Calculated properties

crystal & space group & functional & average energy of a set of vacancies [eV] \\
\hline
tetragonal ZrBe$_2$ & I4$_1$/amd, #141 & DFT-r2SCAN & 2.24 \\
tetragonal pentaniobium trisilicide (Nb$_5$Si$_3$) & I4/mcm, #140 & DFT-r2SCAN & 2.21 \\
orthorhombic Sr$_2$GaAl & Amm2, #38 & r²SCAN+rVV10 & 1.41 \\
orthorhombic TiNbMoAl$_3$Si$_3$ & Fdd2, #43 & DFT-r2SCAN & 2.44 \\
monoclinic Zr$_2$Ni$_7$ & C2/m, #12 & DFT-r2SCAN & 1.83 \\
Nb4MnAlSi2 & I4/mcm & DFT-r2SCAN & 2.54 \\
hexagonal Zr$_5$Sn$_4$ & P6$_3$/mcm, #193 & DFT-r2SCAN & 1.08 \\
B2 YZn & - & DFT-r2SCAN & 1.50 \\
SrCu2Si & P63/mmc & DFT-r2SCAN & 0.98 \\
cubic Dy$_5$Lu$_3$Ru$_2$Sn$_2$ & F$\bar{4}$3m, #216 & DFT-r2SCAN & 1.76 \\
Cu3Au-type ScIr$_3$ & - & DFT-r2SCAN & 2.01 \\
monoclinic SmYGe$_2$ & P2$_1$/m, #11 & DFT-r2SCAN & 1.91 \\
Fe3CoAl4 & P4/mmm & DFT-r2SCAN & 1.79 \\
orthorhombic ZrNiSi & Pnma, #62 & DFT-r2SCAN & 2.52 \\
tetragonal Sc$_3$TaFe$_8$ & P$\bar{4}$m2, #115 & DFT-r2SCAN & 3.10 \\
CrB-type yttrium monosilicide & - & DFT-r2SCAN & 2.14 \\